DFT results

SrIrCd4 [Pmma], +3% biaxial strain in the (001) plane, other dimensions held
functional: optB88-vdW
electronic DOS in a window of about ±0.4 eV centered on the Fermi energy: 0.455 states/eV per atom

CuAlSiSe₄ [Ama2]
functional: LDA
remark: doubtful
electronic DOS in a window of about ±0.4 eV centered on the Fermi energy: 0.291 states/eV per atom

Ti2GeSi3 [P2/c], +3% biaxial strain in the (001) plane
functional: PW91
electronic DOS in a window of about ±0.4 eV centered on the Fermi energy: 0.375 states/eV per atom

intermetallic MnFeNi₂ [Pmmm], (001)-plane biaxial strain: -2%
functional: GGA-PBEsol
electronic DOS in a window of about ±0.4 eV centered on the Fermi energy: 0.977 states/eV per atom
maximum spin magnetic moment on a single atom: 2.672 μB
energy relative to the unstrained structure: 12.74 meV atom⁻¹
mean in-plane stress σ_∥ (positive = tensile): -9.140 GPa

IrCo₃Si₈ (iridium cobalt silicide) [R-3m], pressurized to 7.5 GPa
functional: GGA-PBEsol
electronic DOS in a window of about ±0.4 eV centered on the Fermi energy: 0.322 states/eV per atom

Hf₆CN₅ [P-3m1]
functional: GGA-PBEsol
electronic DOS in a window of about ±0.4 eV centered on the Fermi energy: 0.279 states/eV per atom

GaB₅P₃As₃ [P3m1], +0.5% [0001] uniaxial strain
functional: WC
electronic DOS in a window of about ±0.4 eV centered on the Fermi energy: 0.167 states/eV per atom

TiFe6Si6 [P6/mmm]
functional: GGA-PBEsol
electronic DOS in a window of about ±0.4 eV centered on the Fermi energy: 0.872 states/eV per atom
degree of spin polarisation around E_F: -39.24 %
maximum spin magnetic moment on a single atom: 1.235 μB

TiMo₃S₄Se₄ [Pmm2], +3% (010) biaxial strain, out-of-plane dimension fixed
functional: GFN1-xTB (tight binding)
remark: doubtful: it relaxed to a cell whose proportions differ from the given one's by over 8%
electronic DOS in a window of about ±0.4 eV centered on the Fermi energy: 0.415 states/eV per atom
energy relative to the unstrained structure: 6.393 meV atom⁻¹
mean in-plane stress σ_∥ (positive = tensile): 4.220 GPa

Ti₃Ta₂VN₆ (titanium tantalum vanadium nitride) [Amm2]
functional: r²SCAN
electronic DOS in a window of about ±0.4 eV centered on the Fermi energy: 0.437 states/eV per atom

Ba₃Mo₂O₇ (barium molybdenum oxide) [I4/mmm], (110)-plane biaxial strain: -2%
functional: vdW-DF-cx
electronic DOS in a window of about ±0.4 eV centered on the Fermi energy: 0.359 states/eV per atom
energy relative to the unstrained structure: 10.53 meV atom⁻¹
mean in-plane stress σ_∥ (positive = tensile): -6.129 GPa

Ti4GeSi7 [C2], +1% uniaxial strain along [001]
functional: LDA
remark: doubtful: the average over energy may be far from the value at the Fermi level itself, and can even change the other way
electronic DOS in a window of about ±0.4 eV centered on the Fermi energy: 0.366 states/eV per atom

intermetallic GaSn₁₁ [Cm], (001)-plane biaxial strain: -1.6%
functional: GGA-PBEsol
electronic DOS in a window of about ±0.4 eV centered on the Fermi energy: 0.467 states/eV per atom
mean in-plane stress σ_∥ (positive = tensile): -1.339 GPa

W3MoSi8 [C2/m], at 8 GPa
functional: optB88-vdW
electronic DOS in a window of about ±0.4 eV centered on the Fermi energy: 0.121 states/eV per atom

monoclinic Nb6C5 [C2/m], -1.2% biaxial strain in the (001) plane
functional: optB88-vdW
electronic DOS in a window of about ±0.4 eV centered on the Fermi energy: 0.333 states/eV per atom

Co₃Ni₅B₄ (cobalt nickel boride) [Amm2], -3% (001) biaxial strain, out-of-plane dimension fixed
functional: GGA-PBEsol
electronic DOS in a window of about ±0.4 eV centered on the Fermi energy: 0.867 states/eV per atom
degree of spin polarisation around E_F: -14.65 %
maximum spin magnetic moment on a single atom: 0.556 μB